Simulation summary

Task: estimate the DFT-r2SCAN result for an O atom (bonded to 3 Ga; 3.73 Å from the defect) at interstitial H (charge -1; as a hydroxyl; nearest metals Zn at 2.2 Å, Ga at 2.6 Å, Ga at 2.7 Å, Ga at 2.8 Å and Ga at 2.9 Å) in amorphous GaZnO_x (Ga/Zn = 5/1) (remark: not checked against measurements; a learned potential made the glass; metals trap two of the electrons; includes a lasting rearrangement of the glass; without the cell's charged background, about 0.2 eV higher per unit of positive charge; with the core hole its sign may differ).
Answer: initial-state O 1s core-level shift (CLS) from the mean O binding energy in the defect-free film 0.56 eV and O 1s binding energy shift in the initial-state approximation, relative to the same atom without the defect -0.18 eV

Task: estimate the DFT-r2SCAN result for an O atom (bonded to 3 Ga; to 4 Ga without the defect; 1.72 Å from the defect) at an O vacancy holding one H (charge +1; as H on metal; the missing O was bonded to 3 Ga; nearest metals Ga at 1.8 Å, Ga at 2.1 Å, Ga at 2.4 Å, Ga at 3.2 Å and Ga at 3.5 Å) in amorphous Ga2O3 (a-Ga2O3) (remark: not checked against measurements; a learned potential made the glass; without the cell's charged background, about 0.2 eV higher per unit of positive charge; with the core hole its sign may differ).
Answer: initial-state O 1s core-level shift (CLS) from the mean O binding energy in the defect-free film 0.50 eV and O 1s binding energy shift in the initial-state approximation, relative to the same atom without the defect 0.29 eV

Task: estimate the DFT-r2SCAN result for an O atom (bonded to 1 In and 2 Ga; 3.20 Å from the defect) at an O vacancy (charge +2; the missing O was bonded to 3 Ga; nearest metals Ga at 2.4 Å, Ga at 2.8 Å, Ga at 2.9 Å, Ga at 3.2 Å and Ga at 3.3 Å) in a-InGaZnO (In:Ga:Zn = 1:4:1) (remark: not checked against measurements; a learned potential made the glass; includes a lasting rearrangement of the glass; without the cell's charged background, about 0.2 eV higher per unit of positive charge; with the core hole its sign may differ).
Answer: initial-state O 1s core-level shift (CLS) from the mean O binding energy in the defect-free film -0.34 eV and O 1s binding energy shift in the initial-state approximation, relative to the same atom without the defect -0.29 eV

Q: What does DFT-r2SCAN give for an O atom (bonded to 3 In and 1 Ga; 2.96 Å from the defect) at interstitial H (charge -1; as a hydroxyl; nearest metals Ga at 2.6 Å, In at 2.7 Å, In at 2.8 Å, In at 3.0 Å and In at 3.4 Å) in a-InGaZnO (In:Ga:Zn = 3:2:1) (remark: not checked against measurements; a learned potential made the glass; it may ionize in a larger cell; metals trap two of the electrons, and in HSE06 such forms are almost never as stable as charge +1; without the cell's charged background, about 0.2 eV higher per unit of positive charge; with the core hole its sign may differ)?
A: The initial-state O 1s core-level shift (CLS) from the mean O binding energy in the defect-free film is 0.08 eV and the O 1s binding energy shift in the initial-state approximation, relative to the same atom without the defect is 0.04 eV.